* 2H-MoSe2 in P63/mmc, Pd on Mo's site: r²SCAN+rVV10 Bader charge on Pd for defect charge state q = -1 0.13 e